crystal  space group  case  functional  remark  result  experimental value
PdCu3  No. 139  -  DFT (r2SCAN)  -  calculated E_g 0.0 eV  PdCu3 (Fm-3m): band gap 0 eV (a metal, no gap)
HgSnSe  No. 67  -  PBEsol+D3(BJ)  -  density of electronic states g(E) within roughly 0.4 eV on either side of the Fermi level 0.173 states/eV per atom  -
SnAu  No. 191  2/2 SL  DFT (r2SCAN)  -  density of electronic states g(E) within roughly 0.4 eV on either side of the Fermi level 0.470 states/eV per atom  -
V2SiGeO4  R-3m  2 + 2 superlattice  DFT (r2SCAN)  -  density of electronic states g(E) within roughly 0.4 eV on either side of the Fermi level 0.533 states/eV per atom; spin polarization around the Fermi energy 80.89 %; max. atomic spin moment m_s 2.090 Bohr magnetons  -
ordered ZnSe0.5S0.5  No. 115  4/4 SL  hybrid DFT (HSE06)  -  mass per unit volume 4.665 g/cm3; mean nearest-neighbor separation 2.404 angstrom; a 3.937 angstrom; lattice parameter c 22.21 angstrom; mean interatomic distance between sulfur and its 4 nearest neighbouring atoms 2.367 angstrom; mean interatomic distance between selenium and its 4 nearest neighbouring atoms 2.452 angstrom  -
LiCuAl2Se4  No. 82  -  hybrid DFT (HSE06)  -  electron effective mass 0.20 m₀  -
LaDyCo4B2C2  No. 38  1/1 SL  HSE12  not the ground state  net magnetization 0.5 μ_B/atom  -
VMoB3  Amm2  1 + 1 superlattice  DFT (r2SCAN)  -  cell volume per atom 9 A^3/atom  -
ScZrP2  No. 166  -  DFT (LDA)  doubtful: it includes the strain energy of another functional's geometry  heat of formation -1.5 eV/atom  -
HfPd3  Pm-3m  -  HSEsol  -  density of electronic states g(E) within roughly 0.4 eV on either side of the Fermi level 0.252 states/eV per atom  -
HfZrNi2Si2Ge2  Pm  2 + 2 superlattice  DFT (r2SCAN)  -  calculated E_g 0.0 eV  -
ordered Mg0.5Cd0.5At2  No. 17  4/4 SL  DSH  -  calculated E_g 3.7 eV  -